Simulation summary

[DFT-LDA] Cd3GeN [Pm-3m]: average volume per atom = 17.8 A^3/atom
[r2SCAN+rVV10] SrZn2P [I-4m2], on the lattice of SrAu2P: electronic density of states near the Fermi level (within about 0.2 eV) = 0.350 states/eV per atom, Fermi velocity averaged over the Fermi surface = 5.778 10⁵ m/s
[AM05] GeIn2MgN4 [I-4]: calculated lowest direct band-gap energy E_dir = 0.862 eV
[PET-MAD-S 1.6 (machine-learned potential)] FGeSr [R-3m]: formation energy per atom = -2.39 eV atom⁻¹
[PET-OMAD-S (machine-learned potential)] AsCaCu [P6_3/mmc]: formation energy per atom = -0.82 eV atom⁻¹
[r2SCAN meta-GGA] CaCo3B [Pm-3m] (remark: doubtful: the cell's symmetry or starting geometry may have kept it from a lower structure; without LO-TO splitting): maximum zone-center phonon frequency (no LO-TO splitting) = 586 cm-1
[DFT-LDA] Cl2HK [I4/mcm] (remark: doubtful: it includes the strain energy of another functional's geometry): formation energy per atom = -1.47 eV atom⁻¹
[SCAN] NiRhRuTa [Pmmm]: electronic density of states near the Fermi level (within about 0.2 eV) = 0.687 states/eV per atom, Fermi velocity averaged over the Fermi surface = 3.843 10⁵ m/s